splitting of surface-bound Si3H8 into surface-bound SiH3SiHSiH3 and H on the Co/Si-terminated (100) face of CoSi already carrying 3.4 CO adsorbates per square nanometer, 1.17 nm² cell
functional: rev-vdW-DF2
remark: this method missed its lab check on clean surfaces' barriers; an adsorbate has partly split; the barrier may be too low, as DFT didn't follow the whole path
activation energy of the reverse reaction from the separately adsorbed products: 1.17 eV

anatase TiO2 (space group #141), N at the O position, net spin 1 μB at charge +6 and 0 μB at charge +5, in a metastable form at charge +6
functional: HSE06
remark: it has rearranged away from the named sites; one charge is never the lowest (negative U); an unsure charge correction; such values missed their lab check
E(q = +6, Req of q = +5) − E(q = +6, Req of q = +6): 0.95 eV
mean number of phonons emitted (Huang–Rhys factor) on relaxing in charge state +6 from the charge +5 geometry: 20
effective phonon energy ħΩ in charge state +6, along the +6/+5 configuration coordinate: 41 meV
effective phonon energy ħΩ in charge state +5, along the +6/+5 configuration coordinate: 48 meV

SiH2I adsorbed on the Ni/Si-terminated (111) surface of NiSi precovered with 0.6 iPr-dad per nm², 1.54 nm² cell, iPr-dad: 1,4-diisopropyl-1,4-diazabutadiene
functional: rev-vdW-DF2
remark: this method missed its lab check on clean surfaces; the clean surface's cell may differ in width
ΔΔE_ads vs. clean surface (positive = weaker binding): -0.07 eV

amorphous SiO2 with 4.1 × 10¹⁴ OH groups/cm², reaction O-H* + O-BH2* → (O)2BH* + H2 (later ligand exchange; following O-H* + BH3 → O-BH2* + H2; the grafted B is bonded to one O and one OH of the surface), 1.45 nm² cell
functional: transition-state theory on HSE06-D3(BJ)//r2SCAN+rVV10 with a ωB97M-V cluster correction
remark: r2SCAN+rVV10 missed its lab check on barriers; one patch of a glass that a learned potential made
lg(k/s⁻¹) for passage through the transition state at 100 °C: -1.3
lg(k/s⁻¹) for passage through the transition state at 200 °C: 1.7
lg(k/s⁻¹) for passage through the transition state at 300 °C: 3.6
lg(k/s⁻¹) for passage through the transition state at 400 °C: 5.0

GaSb (space group #216), in tension along [110], other stresses relaxed
functional: GGA-PBEsol
true stress at 1% tensile strain: 0.79 GPa
true stress at 2.5% tensile strain: 1.91 GPa
true stress at 5% tensile strain: 3.52 GPa
true stress at 7.5% tensile strain: 4.92 GPa
true stress at 10% tensile strain: 6.08 GPa
true stress at 12.5% tensile strain: 7.02 GPa

gas-phase abstraction Mo((CH3)3CN)2(N(CH3)2)2 + OH → Mo(CH3C(CH2)(CH3)N)((CH3)3CN)(N(CH3)2)2 + H2O
functional: PW6B95-D3(BJ)//ωB97X-D3(BJ)
remark: the same calculation in ωB97M-V missed its lab check on activation energies
ΔH‡(298 K) relative to separated reactants on the doublet surface: -24.2 kJ/mol

reaction Hf(CH3O)(MeCp)2(CH2)* → Hf(CH3O)(MeCp)2* + CH2* on Hf/N-terminated HfN(100)
functional: rev-vdW-DF2
remark: this method missed its lab check; only an estimate, as no saddle converged
activation barrier relative to the adsorbed reactant: 1.47 eV

otherwise H-covered Si(001)-2×1, band of the bend of SiH bonded to three Si (the higher in wavenumber of 2 such; one mode per cell) at the reacting site after the step BH3(g) → BH2* + H* (at neighbouring atoms of two dimers in one row (bare Si and bare Si)), 2.4 nm² cell
functional: GGA-PBEsol
remark: not checked against measurements; the product may have lower forms; rough, from few k-points
IR intensity per cell summed over both in-plane directions: 540 km/mol

the reaction Al(hfac)(CH3)2* → Al(CH3)2* + hfac* on Al/Cu-terminated θ-CuAl2(101), hfac: hexafluoroacetylacetonate
functional: RPBE//rev-vdW-DF2
remark: no saddle, and the path may rise further; the reactant is unbound in this method, so this means little; the top lies below the separated reactants or products
Ea along the proposed path (from the adsorbed reactant): 0.51 eV

amorphous multicomponent oxide with In, Ga and Zn cations in a mole ratio of 4:1:1, In atom (neighbours O at 2.03, 2.09, 2.10, 2.17 and 2.22 Å; nearest metal In at 3.14 Å; 2.25 Å from the defect) at an O vacancy with one H 2.9 Å away (charge 0; as H on metal; the missing O was bonded to 3 In and 1 Zn; the metals nearest to the vacant site are In at 2.1 Å, In at 2.2 Å, Zn at 2.3 Å, In at 2.3 Å and In at 3.6 Å)
functional: HSE06 on r2SCAN geometries
remark: not checked against measurements; a learned potential made the glass; it may ionize in a larger cell; this method's Ga and In couplings were 30 to 70% too small in two measured radicals; the isotropic part lacks core polarization; this form is never the stable one in HSE06
isotropic hyperfine parameter a for In-115: 292 MHz
¹¹⁵In HFCC (smallest-magnitude principal component): 278 MHz
intermediate-magnitude principal value of the ¹¹⁵In hyperfine tensor: 279 MHz
principal ¹¹⁵In hyperfine coupling constant of greatest magnitude: 319 MHz

cyclo[CH2CHCHCHCHCH]* → C6H6* + H* on Rh(100)
functional: RPBE//rev-vdW-DF2
remark: not checked against measurements
surface reaction energy ΔE, each adsorbate in its own cell: -0.71 eV

Zn2SnO4 (P4122) doped to 1.5×10²¹ cm⁻³ with Zr on the Zn sublattice (6.25% of sites), periodic array of neutral dopants, site beside 6 O, at the undoped r2SCAN lattice, site symmetry 2, no spin-orbit coupling
functional: LAK on r2SCAN geometries
remark: not checked against measurements; another form is close in energy, and other methods may prefer it
M_rms·V_cell for dopant scattering of electrons (q = 0.81 Å⁻¹, states 1.69 eV from Ec): 26 eV Å³

uncoated rutile-phase SnO2(110), ordered monolayer of the phosphonic acid C4H11O3P (R-PO(OH)2 → RPO3H* + H*, R = butyl, H* on a surface anion)
functional: optB88-vdW on rev-vdW-DF2 geometries
remark: this kind of calculation missed its lab check; sensitive to the slab's thickness; at one density or more, not every molecule is bonded to the surface; at one density or more, protons moved, so the layer isn't quite the equation's product; at one density or more, a proton has passed between the heads, so the equation gives their average form
coverage Γ of lowest E per molecule (tested at 2.33, 3.11 and 4.66): 2.33 molecules/nm²

*Zn(C2H5)2 → *Zn(C2H5) + *C2H5 on Ru(0001) (C2H5 precoverage 4.9 nm⁻²), 1.02 nm² cell
functional: harmonic transition-state theory on rev-vdW-DF2
remark: this method missed its lab check on clean surfaces' barriers; the layer has a lower arrangement that the search missed; the search may have missed a lower arrangement of the layer; no saddle, as the path falls straight to the products; may be too fast, as any rise to the separated fragments isn't counted
log10 of the reactive sticking coefficient at 300 °C, neglecting site blocking by the layer: 0.0

bulk ZnSe (F-43m) in which I substitutes for 6.25% of the Se (N_I = 1.4×10²¹ cm⁻³), periodic array of neutral dopants, at the undoped r2SCAN lattice, no spin-orbit coupling
functional: r²SCAN
remark: the same calculation in HSE06 missed its lab check; the sampled k-points may miss some valleys
Fermi level position above the VBM: 3.209 eV
shift of the absorption edge to higher energy: 1.485 eV
m*_opt (electrons): 0.407 mₑ
unscreened plasma energy ħω_p: 2.16 eV

AuAl2 (space group #225), Br trapped at a vacancy of Al, Br next to 4 Au and 6 Al, including the vacancy's formation, Br taken from HBr with release of H2, removed Al referred to the pure element
functional: r2SCAN+rVV10 on rescaled r2SCAN geometries
remark: not checked against measurements
solution energy E_sol excluding zero-point energy: 2.72 eV
zero-point-corrected dissolution energy (zero-point term from r²SCAN): 2.72 eV